crystal; space group; theory; E(VB) − E(VB−1) [eV]
KThO5As; C2/c; r2SCAN; 1.03
FeMnTaGe; F-43m; r2SCAN; 0.00
CsLa2CuSeS3; Cmcm; r2SCAN+rVV10; 0.00
PdAgCs2Cl5; P4/mmm; r2SCAN+rVV10; 0.59